DFT results

Task: estimate the HSE06 result for a CaLa2ThN4(100) slab (No. 139) (7.7 Å thick layer).
Answer: calculated energy band gap 2.03 eV